With vdW-DF-cx, we obtain for the (0001) surface of Ta2CSe2 in P3m1 a specific surface energy of 0.21 J/m². Calculations on half-Heusler LuPtSb(331) in F$\bar{4}$3m with r2SCAN+rVV10 (remark: may be polar) yield a specific surface energy of 1.67 J/m². Calculations on FeTa$_2$S$_6$(011) in Cm (spin-restricted) with r2SCAN+rVV10 (remark: may be polar) yield a specific surface energy of 0.81 J/m². With r2SCAN+rVV10, we obtain for the (101) surface of Cu2BeGeTe4 in I-4 a specific surface energy of 0.59 J/m². With r2SCAN+rVV10, we obtain for LuPt$_2$Cu$_3$(30$\bar{3}$1) in P6/mmm a specific surface energy of 2.01 J/m². Calculations on Zr$_5$Al$_3$N(0001) in P6$_3$/mcm with r2SCAN yield a specific surface energy of 1.90 J/m². Calculations on Ba$_5$(BO$_3$)$_3$Cl(021) in C222$_1$ with r2SCAN yield a specific surface energy of 0.71 J/m². With r2SCAN+rVV10, we obtain for a (3 3 -1)-oriented K3GdBr6 surface in C2 a specific surface energy of 0.22 J/m². With r2SCAN+rVV10, we obtain for cubic BaTiO$_3$(100) in Pm$\bar{3}$m a specific surface energy of 1.36 J/m². With r2SCAN+rVV10, we obtain for I$_3$Br(10$\bar{1}$) in P$\bar{1}$ a specific surface energy of 0.14 J/m². Calculations on Pt$_2$Cu$_{13}$(113) in P$\bar{1}$ with r2SCAN yield a specific surface energy of 1.55 J/m². With r2SCAN, we obtain for the (110) surface of NaAlTe2 in I-42d a specific surface energy of 0.34 J/m². With r2SCAN, we obtain for the (10-12) surface of CoGa2Al6 in P-62m (no spin) a specific surface energy of 1.01 J/m². With r2SCAN, we obtain for the (110) surface of Ag8Zn3Sc4VF28 in P-1 a specific surface energy of 0.43 J/m². Calculations on Zr$_2$C(0001) in P$\bar{3}$m1 with r2SCAN yield a specific surface energy of 1.58 J/m². Calculations on LaLuO$_2$(0001) in R$\bar{3}$m with r2SCAN yield a specific surface energy of 1.28 J/m². Calculations on LaPtGe(112) in I4$_1$md with r2SCAN yield a specific surface energy of 1.01 J/m². Calculations on rock-salt VN(100) in Fm$\bar{3}$m with r2SCAN yield a specific surface energy of 0.98 J/m². Calculations on Zr$_5$N$_2$(112) in C2/c with r2SCAN+rVV10 yield a specific surface energy of 2.10 J/m². Calculations on ScTi$_4$N$_6$(001) in Cmcm with r2SCAN yield a specific surface energy of 1.71 J/m². With r2SCAN+rVV10, we obtain for Na$_3$ZrNbSi$_3$O$_{12}$(010) in Cc (remark: perhaps lowered by a distortion) a specific surface energy of 1.50 J/m². Calculations on KSr$_2$BiF$_8$(111) in I4/mmm with r2SCAN yield a specific surface energy of 0.45 J/m². Calculations on ZrTiAg(103) in I4mm with r2SCAN yield a specific surface energy of 1.72 J/m². Calculations on Nb$_4$GaB(110) in P4/mcc with r2SCAN yield a specific surface energy of 2.63 J/m². Calculations on Hf$_2$Ge(312) in I4/mcm with PBEsol yield a specific surface energy of 2.22 J/m². Calculations on MnFe$_4$SiB$_2$(103) in I4/mcm with r2SCAN yield a specific surface energy of 2.53 J/m². Calculations on a (0 0 1)-oriented PrPd2Cu3 surface in Imm2 with r2SCAN yield a specific surface energy of 1.42 J/m². Calculations on ZnAu$_2$F$_8$(010) in P2$_1$/c with r2SCAN+rVV10 yield a specific surface energy of 0.39 J/m². Calculations on MgAgAs-type ErPdSb(100) with r2SCAN (remark: may be polar) yield a specific surface energy of 1.21 J/m². With r2SCAN, we obtain for Ni$_{27}$ZnSi$_{26}$(211) in Pm$\bar{3}$m (spin-restricted) a specific surface energy of 0.71 J/m². Calculations on the (001) surface of SrAl4O7 in C2/c with r2SCAN yield a specific surface energy of 1.47 J/m². Calculations on Cu$_2$HgGeS$_4$(010) in Pc with r2SCAN yield a specific surface energy of 0.27 J/m².